At the PBE level, SrPbTi2O6 (space group Fm-3m) (+1.5% uniaxial strain along [111]) shows an energy relative to the unstrained structure of 2.071 meV per atom and a uniaxial stress (tension positive) of 3.768 GPa.

At the r2SCAN+D3(BJ) level, LiCuBr2 (space group P-4m2, tetragonal) ((001) in-plane biaxial strain of +0.75%) shows an energy relative to the unstrained structure of 0.165 meV per atom and a mean in-plane stress σ∥ (positive = tensile) of 0.164 GPa.

According to PBE, TiPtSi (space group F-43m) (-1% uniaxial strain along [001]) has an energy relative to the unstrained structure of 0.708 meV per atom and a uniaxial stress (tension positive) of -1.274 GPa.

At the MACE-MPA-0 (machine-learned potential) level, hcp Pt (space group P63/mmc, hexagonal) ((0001) in-plane biaxial strain of +3%) shows an energy relative to the unstrained structure of 25.43 meV per atom and a mean in-plane stress σ∥ (positive = tensile) of 7.650 GPa.

According to PET-OMAD-S (machine-learned potential), TaNbSb2O10 (space group Pm) (+0.75% biaxial strain in the (100) plane) has an energy relative to the unstrained structure of 1.631 meV per atom and a mean in-plane stress σ∥ (positive = tensile) of 2.638 GPa.

At the vdW-DF-C09 level, ordered In0.5Ga0.5Te (space group I222, orthorhombic) ((001) in-plane biaxial strain of -1.5%) shows an energy relative to the unstrained structure of 2.548 meV per atom and a mean in-plane stress σ∥ (positive = tensile) of -0.917 GPa.

According to SevenNet-0 (machine-learned potential), LaBrCl2 (space group Pm, monoclinic) (-3% axial strain in the [100] direction) has an energy relative to the unstrained structure of 2.162 meV per atom and a uniaxial stress (tension positive) of -0.796 GPa.

At the PBE+D3(BJ) level, PbSnI6 (space group R3, rhombohedral) (sheared by +1.5% between the [1-100] and [0001] axes) shows an energy relative to the unstrained structure of 0.157 meV per atom and a shear stress τ of 0.081 GPa.

At the PBE level, ZrTiO4 (space group P21212) (-0.5% biaxial strain in the (010) plane) shows an energy relative to the unstrained structure of 0.659 meV per atom and a mean in-plane stress σ∥ (positive = tensile) of -1.573 GPa.

According to r2SCAN, BaSr2Ti3O9 (space group P-3m1, trigonal) (+2.25% (0001) biaxial strain, out-of-plane dimension fixed) has an energy relative to the unstrained structure of 15.96 meV per atom and a mean in-plane stress σ∥ (positive = tensile) of 9.243 GPa.

According to PBEsol, In6PAs5 (space group Cm) (-4.5% biaxial strain in the (100) plane, other dimensions held) has an energy relative to the unstrained structure of 49.36 meV per atom and a mean in-plane stress σ∥ (positive = tensile) of -7.016 GPa.

According to MACE-MPA-0 (machine-learned potential), BaSr2Ru3O9 (space group P4/mmm, tetragonal) ((100) in-plane biaxial strain of -0.8%) has an energy relative to the unstrained structure of 1.114 meV per atom and a mean in-plane stress σ∥ (positive = tensile) of -1.750 GPa.

At the Stillinger-Weber (force field) level, Zn3SSe2 (space group Cmc21, orthorhombic) ((100) in-plane biaxial strain of -4.5%) shows an energy relative to the unstrained structure of 38.44 meV per atom and a mean in-plane stress σ∥ (positive = tensile) of -6.660 GPa.

At the PBEsol level, ordered Ga0.75Al0.25N (space group P3m1, trigonal) (sheared by +3.6% between the [0001] and [1-100] axes) shows an energy relative to the unstrained structure of 4.265 meV per atom and a shear stress τ of 3.401 GPa.

According to PBEsol, LiHS (space group Pmc21, orthorhombic) (-3% uniaxial deformation along [010], cell otherwise fixed) has an energy relative to the unstrained structure of 2.610 meV per atom and a uniaxial stress (tension positive) of -1.657 GPa.

At the r2SCAN level, ordered Si0.5Ge0.25Sn0.25 (space group Pm, monoclinic) (+4.5% (010) biaxial strain, out-of-plane dimension fixed) shows an energy relative to the unstrained structure of 48.62 meV per atom and a mean in-plane stress σ∥ (positive = tensile) of 6.410 GPa.